First-principles data

free-standing HfO₂ slab (parent phase: polar orthorhombic Pca21, orientation: (100), cation layers: 6), polar c axis, 1×2 surface cell (51 Å²), unpassivated, 2 La_Hf + 1 V_O per cell, La in the subsurface (second) cation layer; LDA on r2SCAN+rVV10 geometries (remark: the same calculation in r2SCAN+rVV10 missed its lab check; includes a move of the O vacancy to the surface; the doped film is only metastable with the dopants in the middle); La segregation energy with respect to the middle of the slab (negative values favour segregation): -0.614 eV per La